lithium niobium vanadium selenide (Li2NbVSe4) in P-6m2, hexagonal | r²SCAN (remark: doubtful: it includes the strain energy of another functional's geometry) | E_f -1.15 eV per atom